Task: estimate the HSE06 result for Ge2Si5C5Sn2 (space group R3m).
Answer: average DOS within approximately ±0.4 eV of the Fermi level 0.105 states/eV per atom

Task: estimate the TM result for the (10-10) surface plane of Ti3Ru2Sn3 (space group P-62m) (6.3 Å film).
Answer: average DOS within approximately ±0.2 eV of the Fermi level 0.864 states/eV per atom

Q: What does r2SCAN+D3(BJ)-ATM give for a neutral tantalum vacancy (V_Ta) (site 7 of 7) in Ta7NbC4 (space group P3m1) (48-atom cell, from the pure elements)?
A: The energy of formation is 5.44 eV.

Q: What does HLE16 give for the (100) surface of AgCuIn2Se4 (space group I-42m) (5.9 Å film)?
A: The ionisation energy is 6.73 eV.

Task: estimate the HISS result for Mo substituting for Ta in TiSi3TaC5 (space group P3m1) (1 in 4).
Answer: average DOS within approximately ±0.4 eV of the Fermi level 0.125 states/eV per atom

Q: What does HSE06 give for the (001) surface plane of TaV2Si6 (space group C222) (6.4 Å film)?
A: The calculated VBM–CBM gap is 0.00 eV.

Q: What does PBEsol give for a lithium dopant on an aluminum site (Li_Al) in D0c Pt3Al (25% Li)?
A: The average DOS within approximately ±0.4 eV of the Fermi level is 0.650 states/eV per atom.

Task: estimate the r²SCAN result for the (100) surface plane of CsPb2Cl5 (space group Immm) (4.3 Å film).
Answer: surface energy per unit area 0.15 J/m2